## the reaction CH2NC(CH3)NC* → CHNC(CH3)NC* + H* on Ru(10-15)
RPBE//rev-vdW-DF2 results
activation barrier relative to the adsorbed reactant: 0.50 eV